An In atom (bonded to 5 O; 3.66 Å from the defect) at an O vacancy holding two H (charge +2; as one H on metal and a hydroxyl; the missing O was bonded to 3 In; nearest metals In at 2.0 Å, In at 2.3 Å, In at 2.6 Å, In at 2.9 Å and In at 3.3 Å) in amorphous phase of In-Ga-Zn-O with 5:1:6 cation stoichiometry was studied in r2SCAN (remark: not checked against measurements; a learned potential made the glass; without the cell's charged background, about 0.2 eV higher per unit of positive charge; with the core hole its sign may differ), where its initial-state chemical shift of the In 1s binding energy from its mean in the defect-free film equals 0.41 eV and its initial-state In 1s core-level binding energy shift relative to the same atom in the defect-free structure equals 0.10 eV.
Within r2SCAN+rVV10, a periodic (111) heterostructure of alternating B1-phase MgO and CaO layers (1 and 1 cation planes in turn, stress-free, space group R-3m) (remark: not checked against measurements) is found to have an ECN of Ca of 6, a largest deviation of Ca from its ideal lattice site of 0.00 Å and a largest deviation of O from its ideal lattice site of 0.13 Å.
Within r2SCAN, interstitial H in amorphous In-Ga-Zn-O with an In:Ga:Zn atomic ratio of 1:1:4 (charge -1, as a hydroxyl whose O is bonded to In at 2.27 Å, In at 2.32 Å, In at 2.44 Å, with the next O 1.61 Å from H) (remark: a learned potential made the glass; this method's wavenumbers just missed their lab check) is found to have a ν_O-H (harmonic) of 2916 cm⁻¹, a r(O–H) of 1.004 Å and a QTAIM charge of H of 0.61 e.
Within LC-ωPBE-D3(BJ)/SMD//B3LYP-D4, the aqueous reaction HF + H6O10Si6 (SMILES O[Si]12O[SiH]3O[SiH]4O[SiH](O3)O[SiH](O[SiH](O4)O1)O2) → H7FO10Si6 (SMILES O[SiH]1O[SiH]2O[SiH](O1)O[SiH]1O[SiH](O2)O[Si](O)(F)O1) (undissociated molecules at 1 mol/L in pure water, no explicit solvent) (remark: checked against only a few measurements; the continuum hydrates HF too weakly) is found to have a change in Gibbs energy on reaction at 25 °C of -8.9 kJ/mol.
Within ωB97M-V//ωB97X-D3(BJ), gaseous Ru(C2H4)(CO) (name: carbonyl(ethylene)ruthenium) is found to have a contribution of ruthenium 4d atomic orbitals to the molecular orbital holding the excess electron in the relaxed anion of 67 %, a contribution of ruthenium 5s atomic orbitals to the molecular orbital holding the excess electron in the relaxed anion of 25 %, a contribution of carbon 2p atomic orbitals to the molecular orbital holding the excess electron in the relaxed anion of 6 % and a r.m.s. radius of the attached electron's orbital in the geometry-optimised anion of 1.6 Å.
Within rev-vdW-DF2 on r2SCAN+rVV10 geometries, Cd single atom on pristine InSe monolayer, free-standing (remark: not checked against measurements) is found to have an energy barrier for passing through the monolayer from the landing site of 1.70 eV.
An In atom (bonded to 5 O at 2.09 to 2.26 Å) in amorphous In-Ga-Zn oxide (In:Ga:Zn = 3:2:1) (defect-free, quenched sample 2) was studied in r2SCAN (remark: such values missed their lab check, which had only other elements; a learned potential made the glass), where its QCC C_Q for In-115 equals -178 MHz and its quadrupolar asymmetry equals 0.71.
Within rev-vdW-DF2, Rh_2 on the (101) surface of α-cristobalite SiO2 bearing 4.9 F atoms per nm² (lowest form found, unreacted with the surface) (remark: the same calculation in r2SCAN+rVV10 missed its lab check; an atom lies within the surface; rests on an intact structure that is metastable against reacting with the surface; the flat form isn't level) is found to have an energy gain per atom on clustering of isolated adatoms (positive if clustering is favourable) of 0.89 eV and a detachment energy of one atom to an isolated adatom of 1.78 eV.